Relaxed structures from a DFT study of one H2O molecule in amorphous Nb2O5

They can include metastable forms, forms that only their symmetry keeps from distorting, and reference structures, such as a clean host or a free molecule. Many lattices were held, and may come from another functional. Learned potentials proposed many of the starting structures, and made any amorphous part.

A cell of the film (30 Nb and 75 O atoms), relaxed in r2SCAN+rVV10:
105
Lattice="11.3899 -0.5111 0.0413 -0.4884 11.5831 0.5263 0.0426 0.534 10.9137" pbc="T T T"
O 10.059 0.375 0.267
O 3.291 2.247 0.809
O 10.074 7.022 0.787
O 7.465 7.268 0.846
Nb 0.618 8.466 0.753
O 2.618 4.688 0.907
O 7.376 0.028 0.967
O 0.883 6.567 1.019
O 0.007 3.906 1.056
O 8.521 4.804 1.192
Nb 10.41 5.066 1.186
Nb 6.648 5.421 1.254
Nb 3.048 6.445 1.274
O 4.886 6.405 1.269
O 4.972 9.669 1.439
Nb 1.675 3.035 1.471
O 2.516 8.532 1.504
O 5.868 3.784 1.702
Nb 8.951 -0.162 1.832
O 8.992 9.555 1.874
O 5.578 1.225 2.28
O 0.077 9.02 2.522
O 0.787 1.56 2.56
Nb 5.351 10.979 2.777
O 9.046 1.264 3.024
O 10.539 5.334 3.033
O 3.308 10.846 3.062
O 2.083 3.652 3.211
O 6.694 5.845 3.192
O 2.775 6.363 3.172
O 8.655 7.58 3.337
Nb 5.525 2.812 3.379
O 7.126 10.379 3.59
Nb 10.114 8.607 3.824
O 4.577 4.357 4.012
O 9.927 10.509 4.075
Nb 0.408 0.791 4.206
O 7.133 2.828 4.231
O 4.185 1.86 4.432
Nb 2.817 4.965 4.4
Nb 7.372 6.824 4.578
O 5.825 8.245 4.574
O 9.943 3.482 4.724
O 5.032 10.765 4.751
Nb 8.851 2.006 4.932
Nb 2.963 10.554 4.865
O 1.059 10.82 4.86
Nb 10.619 5.3 4.997
O 10.77 7.32 5.019
O 1.038 5.432 5.088
O 7.702 0.314 5.228
O 10.379 0.886 5.338
O 8.631 5.724 5.324
O 3.162 8.766 5.292
O 1.631 1.635 5.432
O 8.239 8.626 5.597
Nb 6.804 10.17 5.576
O 3.698 6.199 5.754
Nb 4.685 7.814 6.053
Nb 3.372 1.724 6.203
O 2.968 3.865 6.326
O 6.372 6.713 6.41
O 3.15 11.461 6.585
O 5.369 2.406 6.692
O 8.246 2.419 6.736
O 5.474 9.489 6.919
O 10.614 4.919 6.99
O 10.485 9.094 7.225
Nb 8.761 8.371 7.538
O 7.819 10.134 7.483
Nb 3.357 5.181 7.654
Nb 6.684 2.362 7.872
O 5.243 5.001 7.868
O 4.023 7.385 7.917
O 1.612 9.529 7.852
O 1.753 6.274 8.037
O 8.681 6.448 7.959
O 3.134 1.693 8.128
O 6.754 0.481 8.185
Nb 6.726 6.079 8.417
O 7.681 4.206 8.48
Nb 9.657 4.511 8.479
O 6.943 8.063 8.642
Nb 2.228 7.96 8.691
O 10.273 2.683 8.866
Nb -0.026 10.048 8.895
Nb 6.358 10.141 8.861
O -0.317 11.976 8.938
O 3.125 4.118 9.149
O 9.422 8.826 9.322
O 5.51 2.649 9.495
O 4.591 9.857 9.536
O 0.461 8.245 9.642
Nb 11.16 1.265 9.714
Nb 3.73 2.344 9.87
O 10.298 5.286 9.961
O 6.407 5.879 10.209
O 7.436 10.146 10.333
O 1.302 2.396 10.408
O 3.082 7.84 10.351
O 1.717 10.228 10.382
O 4 0.491 10.489
O 10.788 9.824 10.949
Nb 3.558 10.229 11.089
Nb 8.795 8.98 11.277

A cell of the film with one added H2O (2 H, 30 Nb and 76 O atoms), relaxed in r2SCAN+rVV10:
108
Lattice="11.7496 0.6329 -0.6674 0.645 11.8443 -0.1247 -0.666 -0.1258 11.2873" pbc="T T T"
Nb 10.286 3.911 0.121
O 1.844 1.037 0.201
Nb 5.337 5.558 0.325
O 3.107 9.573 0.255
Nb 11.4 10.821 0.427
Nb 6.345 11.983 0.436
O 4.509 1.584 0.563
O 11.193 2.224 0.621
O 11.735 6.783 0.607
O 8.957 5.13 0.757
O 8.015 10.628 0.893
O 3.921 4.313 1.058
O 4.353 6.928 1.166
Nb 8.551 8.777 1.164
O 10.528 9.321 1.224
Nb 3.018 8.243 1.448
O 6.568 4.906 1.493
O 7.226 7.583 1.627
O 5.405 10.909 1.63
Nb 3.627 2.69 1.835
O 1.207 10.899 1.921
O 10.318 11.974 1.938
Nb 1.007 0.91 2.007
O 11.007 4.277 1.964
O 6.75 1.019 2.131
O 1.79 2.977 2.147
Nb 8.108 5.895 2.331
O 9.584 7.288 2.319
Nb 11.627 7.625 2.395
O 1.4 7.998 2.437
Nb 8.665 11.69 2.587
O 2.964 0.679 2.701
O 3.883 9.142 2.899
O 8.369 9.791 3.232
Nb 4.401 10.89 3.312
O 4.594 2.892 3.402
O 8.899 4.854 3.681
O 0.562 1.522 3.786
O 6.764 6.284 3.788
Nb 0.548 3.429 3.902
O 0.571 5.548 3.88
O 11.483 8.729 4.035
O 5.96 10.75 4.268
O 8.575 12.044 4.495
O 2.958 10.873 4.709
O 2.363 3.775 4.846
O 11.204 4.03 4.774
Nb 7.663 9.973 5.075
Nb 4.103 3.233 5.25
Nb 9.426 4.242 5.456
O 5.222 4.766 5.468
Nb 6.222 6.368 5.542
O 7.107 8.343 5.492
O 3.586 1.375 5.649
O 8.704 2.583 5.61
O 5.955 2.257 5.788
O 4.646 7.399 5.758
Nb 11.214 9.255 5.812
O 9.516 9.927 5.867
O 8.142 5.718 6.123
Nb 7.331 1.229 6.178
O 10.565 7.407 6.217
O 0.566 10.215 6.326
Nb 2.431 10.573 6.43
H 1.354 4.157 6.492
O 7.153 11.225 6.51
O 2.899 8.805 6.782
O 10.235 4.764 7.102
O 3.758 3.263 7.274
O 4.282 11.032 7.261
O 1.177 4.183 7.45
O 1.57 0.498 7.476
Nb 3.437 1.25 7.533
Nb 9.489 6.591 7.482
H 0.202 4.099 7.615
O 5.944 6.485 7.666
Nb 4.16 7.573 7.658
O 7.943 1.427 7.928
O 3.302 5.885 7.938
O 8.274 7.971 7.885
O 5.084 0.937 8.328
O 0.395 8.405 8.255
O 5.612 8.852 8.346
Nb 6.024 10.749 8.383
O 11.146 1.96 8.641
Nb 2.893 4.224 8.823
O 10.749 6.977 8.936
O 7.715 11.009 9.034
O 2.454 2.151 9.112
O 8.264 5.73 9.078
Nb 7.078 7.071 9.187
O 3.093 8.14 9.232
O 1.665 10.669 9.238
Nb 0.994 0.786 9.589
Nb 1.442 8.862 9.743
Nb 7.85 0.986 9.79
O 4.293 4.312 10.019
O 1.536 4.683 10.04
O 5.224 10.957 10.115
O 8.505 2.713 10.332
O 10.873 4.539 10.323
O 11.568 9.89 10.321
O 5.649 6.529 10.403
O 9.818 11.835 10.527
O 7.852 8.201 10.667
O 6.377 1.121 10.825
Nb 0.083 5.671 10.896
O 1.312 7.164 11.104

A cell of the film with one added H2O (2 H, 30 Nb and 76 O atoms), relaxed in r2SCAN+rVV10:
108
Lattice="11.7496 0.6329 -0.6674 0.645 11.8443 -0.1247 -0.666 -0.1258 11.2873" pbc="T T T"
O 1.789 0.991 0.177
Nb 10.365 3.924 0.211
O 3.15 9.536 0.247
Nb 5.351 5.566 0.362
Nb 11.396 10.862 0.394
O 4.464 1.557 0.548
Nb 6.332 11.967 0.452
O 11.777 6.753 0.589
O 11.203 2.21 0.691
O 9.013 5.141 0.815
O 8.018 10.667 0.875
O 3.898 4.316 0.971
Nb 8.563 8.824 1.168
O 10.536 9.348 1.176
O 4.383 6.907 1.256
O 6.6 4.913 1.487
Nb 3.047 8.236 1.472
O 5.393 10.901 1.646
O 7.256 7.603 1.653
Nb 3.644 2.701 1.817
O 1.211 10.907 1.93
O 10.315 11.982 1.927
O 11.071 4.266 2.04
Nb 1.024 0.91 2.069
O 6.722 1.021 2.141
O 1.811 2.951 2.115
Nb 8.147 5.94 2.345
O 9.62 7.34 2.297
Nb 11.661 7.592 2.348
O 1.411 8.008 2.419
Nb 8.663 11.716 2.599
O 2.989 0.697 2.704
O 3.899 9.145 2.914
O 8.34 9.816 3.204
O 4.706 2.912 3.324
Nb 4.4 10.903 3.335
O 9.023 5.034 3.725
O 0.617 1.535 3.841
O 6.737 6.24 3.771
O 0.644 5.546 3.859
Nb 0.624 3.453 4.003
O 11.542 8.659 4.039
O 5.948 10.78 4.293
O 8.617 12.027 4.498
O 2.505 3.735 4.685
O 2.898 10.849 4.674
O 11.306 4.077 4.885
Nb 7.663 9.994 5.084
Nb 4.219 3.183 5.184
O 8.639 2.746 5.539
Nb 9.493 4.335 5.493
O 5.289 4.715 5.521
Nb 6.243 6.365 5.528
O 7.062 8.366 5.466
O 3.611 1.336 5.583
O 6.011 2.14 5.708
O 4.636 7.366 5.736
Nb 11.225 9.129 5.803
O 9.529 9.792 5.788
O 8.133 5.817 6.128
H 10.855 11.966 6.121
Nb 7.468 1.255 6.233
O 10.607 7.315 6.274
O 0.503 10.187 6.331
Nb 2.391 10.519 6.396
O 7.216 11.234 6.532
O 2.85 8.751 6.736
O 9.557 0.55 6.835
O 3.66 3.228 7.2
O 10.072 4.738 7.232
O 4.233 10.995 7.197
O 1.502 0.462 7.42
Nb 3.349 1.207 7.449
H 10.08 1.103 7.473
Nb 9.449 6.588 7.555
Nb 4.146 7.549 7.624
O 5.91 6.492 7.681
O 3.277 5.833 7.865
O 8.246 7.998 7.894
O 7.608 1.72 8.05
O 0.413 8.381 8.272
O 5.584 8.871 8.315
O 4.938 0.911 8.353
Nb 5.998 10.782 8.38
O 11.079 1.834 8.6
Nb 3.009 4.194 8.805
O 2.365 2.153 9.044
O 10.707 7.013 9.016
O 7.677 11.093 9.037
O 8.213 5.788 9.127
Nb 7.022 7.135 9.197
O 3.093 8.093 9.204
O 1.723 10.655 9.226
Nb 0.975 0.757 9.595
O 1.469 4.703 9.735
Nb 1.458 8.845 9.749
Nb 7.795 1.071 9.835
O 4.363 4.296 9.992
O 5.229 10.927 10.135
O 10.964 4.496 10.367
O 5.604 6.561 10.421
O 8.543 2.73 10.451
O 9.804 11.844 10.489
O 7.792 8.262 10.667
O 6.318 1.19 10.845
Nb 0.12 5.642 10.848
O -0.136 9.27 10.987
O 1.362 7.106 11.105

A cell of the film with one added H2O (2 H, 30 Nb and 76 O atoms), relaxed in r2SCAN+rVV10:
108
Lattice="11.7496 0.6329 -0.6674 0.645 11.8443 -0.1247 -0.666 -0.1258 11.2873" pbc="T T T"
O 2.05 7.224 -0.155
O 1.837 0.961 0.089
Nb 10.331 3.887 0.162
O 3.153 9.529 0.276
Nb 5.346 5.588 0.358
Nb 11.445 10.829 0.447
Nb 6.379 11.995 0.396
O 4.552 1.624 0.529
O 11.206 2.18 0.632
O 11.818 6.783 0.649
O 8.997 5.101 0.793
O 8.044 10.637 0.9
O 3.905 4.344 0.977
Nb 8.592 8.786 1.166
O 10.57 9.327 1.226
O 4.394 6.906 1.289
O 6.6 4.914 1.472
Nb 3.063 8.239 1.514
O 5.415 10.906 1.506
O 7.277 7.589 1.663
Nb 3.705 2.721 1.815
Nb 1.109 0.971 1.891
O 1.845 2.941 2.025
O 11.065 4.25 1.99
O 1.259 10.95 1.978
O 10.365 11.948 2.026
O 6.795 1.034 2.094
Nb 8.157 5.897 2.347
O 9.634 7.293 2.318
Nb 11.664 7.629 2.444
O 1.432 8.039 2.5
Nb 8.676 11.687 2.598
O 3.046 0.7 2.662
O 3.994 9.158 2.874
O 8.473 9.768 3.228
Nb 4.516 10.928 3.287
O 4.713 2.935 3.352
O 8.967 4.923 3.718
H 1.157 10.946 3.691
O 0.659 1.54 3.751
O 6.745 6.22 3.768
O 0.575 5.545 3.908
Nb 0.573 3.398 3.977
O 6.162 10.852 4.092
H 11.722 11.624 4.086
O 11.542 8.678 4.167
O 8.685 12.011 4.518
O 2.447 3.782 4.627
O 0.919 10.833 4.634
O 3.313 10.799 4.764
O 11.254 4.024 4.864
Nb 7.734 9.947 5.063
Nb 4.128 3.251 5.191
O 7.064 8.343 5.424
O 8.691 2.586 5.543
Nb 9.453 4.233 5.499
O 5.209 4.778 5.498
Nb 6.238 6.372 5.517
O 3.56 1.393 5.577
O 5.946 2.249 5.735
O 4.629 7.408 5.714
O 9.494 9.775 5.933
Nb 11.214 9.096 5.962
Nb 7.323 1.226 6.144
O 8.094 5.722 6.129
O 10.57 7.232 6.329
Nb 2.288 10.534 6.324
O 7.128 11.227 6.446
O 2.799 8.799 6.731
O 0.424 10.083 6.774
O 3.608 3.281 7.184
O 10.032 4.64 7.236
O 4.115 11.031 7.287
O 1.421 0.463 7.355
Nb 3.316 1.218 7.434
Nb 9.431 6.489 7.586
Nb 4.129 7.567 7.581
O 5.869 6.491 7.675
O 3.218 5.875 7.85
O 7.901 1.46 7.894
O 8.227 7.923 7.872
O 4.982 0.949 8.21
O 5.584 8.894 8.249
Nb 5.978 10.789 8.318
O 0.428 8.155 8.41
O 11.013 1.796 8.625
Nb 2.956 4.231 8.797
O 2.319 2.155 8.983
O 7.679 11.046 8.964
O 8.139 5.727 9.146
O 10.615 6.961 9.091
Nb 7.005 7.119 9.188
O 3.163 8.129 9.213
O 1.654 10.606 9.229
Nb 0.904 0.711 9.47
O 1.429 4.717 9.749
Nb 7.884 0.988 9.76
Nb 1.512 8.794 9.776
O 4.32 4.338 9.975
O 5.241 10.993 10.068
O 8.571 2.693 10.333
O 10.947 4.502 10.385
O 5.578 6.6 10.423
O 9.78 11.775 10.566
O 6.397 1.163 10.744
O 7.828 8.226 10.667
Nb 0.094 5.661 10.906
O -0.111 9.259 11.047

A cell of the film with one added H2O (2 H, 30 Nb and 76 O atoms), relaxed in r2SCAN+rVV10:
108
Lattice="11.7496 0.6329 -0.6674 0.645 11.8443 -0.1247 -0.666 -0.1258 11.2873" pbc="T T T"
O 2.052 7.21 -0.128
O 1.824 1.007 0.114
Nb 10.32 3.89 0.181
O 3.135 9.525 0.271
Nb 5.316 5.623 0.374
Nb 11.415 10.839 0.412
Nb 6.368 12.046 0.406
O 4.547 1.676 0.531
O 11.197 2.185 0.654
O 11.805 6.778 0.665
O 8.981 5.102 0.818
O 8.016 10.649 0.92
O 3.844 4.396 0.969
Nb 8.575 8.812 1.186
O 10.551 9.344 1.224
O 4.395 6.948 1.346
O 6.57 4.932 1.474
Nb 3.033 8.249 1.527
O 5.388 10.924 1.476
O 7.263 7.607 1.686
Nb 3.659 2.764 1.806
Nb 1.082 0.954 1.932
O 1.26 10.924 1.898
O 10.329 11.984 1.93
O 11.042 4.237 2.023
O 6.769 1.043 2.115
O 1.805 2.961 2.062
O 9.614 7.303 2.329
Nb 8.134 5.91 2.358
Nb 11.63 7.598 2.427
O 1.41 8.033 2.525
O 3.043 0.739 2.647
Nb 8.683 11.712 2.6
O 3.89 9.239 2.902
O 8.516 9.791 3.243
O 4.667 3 3.337
Nb 4.529 10.976 3.271
H 1.519 10.361 3.577
O 8.962 4.954 3.734
O 0.656 1.511 3.785
O 6.726 6.225 3.777
Nb 0.564 3.383 3.994
O 0.522 5.544 3.951
O 6.194 10.851 4.048
O 11.506 8.742 4.159
H 0.511 9.511 4.485
O 1.149 10.274 4.474
O 8.678 12.046 4.518
O 2.421 3.814 4.651
O 3.4 10.992 4.796
O 11.25 4.01 4.885
Nb 7.728 9.977 5.061
Nb 4.115 3.29 5.193
O 7.069 8.366 5.422
Nb 9.453 4.254 5.508
O 5.199 4.811 5.524
Nb 6.237 6.396 5.531
O 3.566 1.455 5.598
O 8.676 2.62 5.55
O 5.943 2.283 5.694
O 4.63 7.439 5.73
Nb 11.177 9.146 5.993
O 9.469 9.834 5.991
Nb 7.306 1.254 6.135
O 8.083 5.752 6.144
O 10.54 7.27 6.318
Nb 2.302 10.556 6.283
O 7.104 11.259 6.436
O 2.831 8.85 6.727
O 0.427 10.116 6.702
O 3.608 3.317 7.202
O 10.024 4.672 7.246
O 4.148 11.062 7.296
O 1.435 0.455 7.361
Nb 3.323 1.243 7.451
Nb 9.419 6.517 7.589
Nb 4.137 7.597 7.598
O 5.861 6.513 7.694
O 7.885 1.507 7.886
O 3.211 5.905 7.857
O 8.214 7.948 7.894
O 4.994 0.997 8.218
O 5.575 8.915 8.277
Nb 5.963 10.816 8.322
O 0.39 8.209 8.405
O 11.029 1.859 8.625
Nb 2.955 4.265 8.793
O 7.678 11.082 8.949
O 2.321 2.17 8.991
O 10.626 6.972 9.088
O 8.135 5.751 9.164
Nb 6.999 7.139 9.211
O 3.127 8.149 9.205
O 1.618 10.633 9.257
Nb 0.907 0.748 9.497
Nb 7.881 1.005 9.74
O 1.397 4.725 9.724
Nb 1.487 8.832 9.786
O 4.303 4.373 9.99
O 5.242 11.041 10.068
O 8.572 2.71 10.34
O 10.942 4.514 10.414
O 5.554 6.632 10.442
O 9.82 11.792 10.48
O 7.811 8.246 10.685
O 6.415 1.171 10.767
Nb 0.099 5.659 10.899
O -0.145 9.209 11.039

A cell of the film with one added H2O (2 H, 30 Nb and 76 O atoms), relaxed in r2SCAN+rVV10:
108
Lattice="11.1454 -0.0552 -0.0802 -0.0556 11.7971 -0.0985 -0.0822 -0.0988 11.8725" pbc="T T T"
Nb 3.68 3.128 -0.041
O 8.314 10.361 0.002
O 1.964 6.697 0.091
O 4.635 4.921 0.295
Nb 9.347 8.767 0.681
O 5.525 10.488 0.717
O 0.278 0.181 0.839
O 2.196 2.284 0.844
Nb 3.639 6.821 0.813
O 2.835 11.32 1.141
O 7.576 4.744 1.22
O 9.549 6.949 1.346
O 3.624 8.575 1.407
O 4.894 2.853 1.557
O 0.329 5.197 1.708
Nb 5.907 4.768 1.769
O 7.71 8.62 1.901
O 10.249 9.841 2.036
O 5.519 6.648 2.055
Nb 4.024 10.342 2.101
O 2.976 5.561 2.282
O 9.356 0.846 2.581
Nb 9.43 5.6 2.637
Nb 10.717 11.584 2.562
O 9.549 3.669 2.662
O 7.067 2.109 2.904
O 4.924 0.191 2.982
O 1.418 7.755 3.022
O 1.12 1.1 3.176
Nb 6.686 7.939 3.215
Nb 5.201 1.94 3.346
O 5.306 9.164 3.411
Nb 1.543 5.838 3.474
O 5.65 4.211 3.627
O 7.809 6.13 3.562
O 2.772 10.08 3.575
Nb 8.704 2.457 3.789
O 10.661 6.053 3.882
O 3.451 2.396 4.078
O 1.268 4.061 4.255
Nb 1.645 2.261 4.484
Nb 2.259 8.529 4.543
O 10.654 11.331 4.523
O 7.914 3.7 4.911
O 2.488 6.577 4.918
O 7.41 8.639 4.887
O 10.452 2.174 4.982
O 5.693 6.842 4.951
O 8.258 0.817 5.092
O 5.76 1.646 5.223
Nb 6.471 5.117 5.185
O 0.826 8.979 5.599
O 3.847 8.779 5.735
H 8.873 8.263 5.851
Nb 5.7 8.734 5.91
Nb 10.005 0.631 6.006
O 1.65 1.387 6.168
O 6.049 10.686 6.204
O 5.195 4.365 6.293
Nb 6.686 0.626 6.446
O 9.604 8.005 6.464
O 7.621 5.56 6.709
O 9.886 10.624 6.912
H 9.304 7.314 7.111
Nb 0.086 9.273 7.342
O 8.41 0.737 7.445
O 5.982 8.083 7.566
O 3.096 3.04 7.707
O 10.872 1.144 7.757
O 1.544 10.397 7.79
O 5.784 1.314 7.978
Nb 1.77 1.757 8.09
Nb 4.667 4.116 8.16
O 0.448 7.84 8.432
O 6.476 3.917 8.531
Nb 7.976 5.242 8.513
O 3.229 0.553 8.631
O 4.281 5.804 8.613
O 9.212 6.646 8.603
O 0.761 3.31 8.697
Nb 9.159 11.3 8.76
O 3.687 8.648 8.945
O 9.142 3.746 8.992
O 10.19 9.675 9.131
Nb 2.989 10.343 9.105
O 7.544 10.721 9.18
Nb 5.303 7.485 9.461
Nb 10.461 2.56 9.63
O 6.769 6.266 9.58
Nb 5.059 1.069 9.748
O 4.791 10.936 9.743
O 4.532 3.004 9.994
Nb 10.308 7.747 9.953
O 9.551 0.892 10.075
O 1.135 1.268 10.095
O 6.197 8.855 10.345
O 10.826 5.973 10.546
O 2.051 10.562 10.623
O 8.661 7.918 10.834
O 6.48 0.746 10.887
O 2.264 4.153 11.101
O 4.423 7.065 11.053
Nb 6.551 10.555 11.134
O 3.726 1.128 11.257
O 10.784 3.322 11.276
O 10.943 8.553 11.558
Nb 1.718 0.507 11.804
Nb 0.691 5.017 11.791

A cell of the film with one added H2O (2 H, 30 Nb and 76 O atoms), relaxed in r2SCAN+rVV10:
108
Lattice="11.1454 -0.0552 -0.0802 -0.0556 11.7971 -0.0985 -0.0822 -0.0988 11.8725" pbc="T T T"
Nb 3.671 3.123 -0.015
O 1.961 6.673 0.097
O 8.323 10.354 0.074
O 4.596 4.919 0.335
Nb 9.336 8.732 0.672
O 0.246 0.177 0.81
O 2.144 2.304 0.824
Nb 3.644 6.869 0.801
O 5.515 10.529 0.813
O 7.476 4.768 1.249
O 2.808 11.371 1.175
O 9.485 6.874 1.29
O 3.558 8.633 1.354
O 4.844 2.866 1.612
O 0.308 5.15 1.653
Nb 5.802 4.795 1.858
O 7.707 8.585 1.913
O 10.26 9.803 2.028
O 5.429 6.675 2.083
Nb 3.962 10.352 2.157
O 2.951 5.564 2.284
Nb 10.711 11.55 2.531
O 9.343 0.807 2.585
O 9.501 3.641 2.607
Nb 9.365 5.575 2.623
O 7.039 2.081 2.931
O 1.348 7.741 3.019
O 4.854 0.201 3.075
O 1.107 1.066 3.162
Nb 6.663 7.974 3.25
Nb 5.169 1.952 3.401
Nb 1.502 5.808 3.43
O 5.214 9.155 3.389
O 7.752 6.143 3.56
O 2.666 10.045 3.589
O 5.632 4.209 3.684
Nb 8.687 2.436 3.779
O 10.606 6.034 3.843
O 3.407 2.443 4.062
O 1.193 4.047 4.224
Nb 1.605 2.253 4.457
O 10.656 11.268 4.513
Nb 2.144 8.491 4.565
O 7.947 3.716 4.886
O 2.415 6.558 4.904
O 7.307 8.75 4.858
O 10.443 2.1 4.978
O 5.696 6.867 4.99
O 8.218 0.801 5.087
Nb 6.537 5.161 5.248
O 5.725 1.699 5.281
O 3.753 8.756 5.719
O 0.69 8.869 5.675
Nb 5.615 8.758 5.898
Nb 9.979 0.545 5.979
O 1.747 1.366 6.127
O 5.922 10.726 6.196
O 5.231 4.405 6.33
Nb 6.662 0.621 6.448
O 7.647 5.538 6.746
O 9.857 10.467 6.909
O 8.414 0.609 7.419
Nb 0.256 9.422 7.444
O 5.912 8.175 7.576
O 10.912 1.047 7.677
O 3.248 2.954 7.72
O 1.668 10.555 7.789
O 5.896 1.317 8.048
Nb 1.904 1.691 8.031
Nb 4.743 4.148 8.192
O 0.515 7.902 8.426
O 0.89 3.237 8.553
O 9.305 3.649 8.592
O 6.534 3.974 8.575
Nb 8.119 5.248 8.583
O 4.288 5.824 8.642
O 9.262 6.699 8.588
O 3.379 0.548 8.659
Nb 9.148 11.258 8.771
O 3.669 8.675 8.962
O 10.322 9.749 9.196
Nb 3.092 10.381 9.201
O 7.57 10.661 9.271
Nb 10.532 2.51 9.419
O 6.781 6.379 9.473
Nb 5.328 7.507 9.453
Nb 5.131 1.117 9.801
Nb 10.346 7.772 9.93
O 4.845 10.951 9.852
O 9.558 0.915 9.993
O 1.181 1.234 10.044
O 4.609 3.023 10.059
O 10.925 6.013 10.469
O 6.161 8.857 10.455
O 8.345 4.759 10.707
O 2.07 10.551 10.671
O 8.681 7.968 10.793
O 6.524 0.749 10.957
H 9.073 4.171 10.996
O 10.698 3.394 11.056
O 2.263 4.127 11.055
O 4.416 7.051 11.055
Nb 6.543 10.547 11.232
O 3.736 1.144 11.283
H 7.793 4.937 11.506
O 10.95 8.503 11.59
Nb 0.716 5.014 11.741
Nb 1.703 0.512 11.799

A cell of the film with one added H2O (2 H, 30 Nb and 76 O atoms), relaxed in r2SCAN+rVV10:
108
Lattice="11.1454 -0.0552 -0.0802 -0.0556 11.7971 -0.0985 -0.0822 -0.0988 11.8725" pbc="T T T"
Nb 0.696 5.141 0.012
O 1.919 6.693 0.092
O 8.285 10.409 0.059
O 4.543 4.929 0.239
Nb 9.342 8.807 0.694
O 5.459 10.496 0.699
O 0.233 0.23 0.786
O 2.151 2.296 0.837
Nb 3.612 6.868 0.764
O 7.373 4.58 0.993
O 2.779 11.368 1.147
O 3.533 8.624 1.348
O 9.636 7.008 1.422
O 4.838 2.849 1.538
Nb 5.827 4.755 1.713
O 0.368 5.25 1.832
O 7.648 8.583 1.846
O 5.473 6.684 1.954
O 10.2 9.941 2.008
Nb 3.956 10.364 2.097
O 3.047 5.593 2.275
Nb 10.715 11.678 2.511
O 9.432 1.046 2.57
O 9.378 4.01 2.812
O 4.961 0.162 2.939
O 7.117 2.104 2.924
Nb 9.577 5.944 2.956
O 1.406 7.727 3.105
Nb 6.558 7.929 3.121
O 1.174 1.062 3.16
Nb 5.278 1.917 3.281
O 5.188 9.158 3.351
O 7.714 6.119 3.546
O 5.645 4.189 3.607
Nb 1.699 5.779 3.564
O 2.681 10.088 3.583
Nb 8.751 2.595 3.83
O 9.585 7.944 4.011
O 3.523 2.288 4.09
O 10.935 5.883 4.173
O 1.462 3.999 4.299
Nb 1.748 2.185 4.492
H 10.406 8.166 4.485
H 8.805 8.342 4.487
O 10.642 11.327 4.481
Nb 2.206 8.554 4.589
O 7.294 8.703 4.786
O 2.632 6.633 4.944
O 5.615 6.874 4.915
O 10.444 2.187 4.981
O 7.838 3.667 5.02
O 8.253 0.843 5.08
Nb 6.417 5.144 5.14
O 5.748 1.632 5.201
O 0.671 8.821 5.673
O 3.797 8.864 5.75
Nb 5.66 8.75 5.881
Nb 9.993 0.602 5.969
O 1.689 1.33 6.175
O 6.017 10.706 6.192
O 5.142 4.408 6.264
Nb 6.683 0.636 6.414
O 7.595 5.654 6.637
O 9.882 10.513 6.882
O 8.423 0.67 7.413
O 5.965 8.116 7.54
Nb 0.237 9.411 7.463
O 10.87 1.092 7.713
O 3.101 3.059 7.712
O 1.67 10.516 7.733
O 5.846 1.349 7.992
Nb 1.792 1.775 8.082
Nb 4.694 4.173 8.147
Nb 8.035 5.373 8.418
O 6.491 4.018 8.502
O 0.522 7.914 8.487
O 3.287 0.609 8.644
O 0.736 3.32 8.626
O 4.301 5.859 8.602
O 9.251 6.767 8.564
Nb 9.176 11.333 8.756
O 9.165 3.833 8.895
O 3.711 8.701 8.931
Nb 3.092 10.406 9.143
O 10.293 9.77 9.168
O 7.591 10.735 9.24
Nb 5.337 7.527 9.442
O 6.814 6.345 9.527
Nb 10.438 2.628 9.586
Nb 5.088 1.155 9.744
O 4.845 10.988 9.748
O 9.524 0.97 10.033
O 4.527 3.057 9.984
Nb 10.325 7.775 9.969
O 1.13 1.302 10.059
O 6.193 8.896 10.354
O 10.762 6.015 10.617
O 2.073 10.594 10.611
O 8.669 7.988 10.836
O 6.476 0.791 10.916
O 4.411 7.095 11.021
O 2.155 4.16 11.13
O 3.709 1.17 11.237
O 10.724 3.372 11.249
Nb 6.539 10.597 11.166
O 10.941 8.597 11.581
Nb 1.699 0.545 11.779
Nb 3.543 3.068 11.805
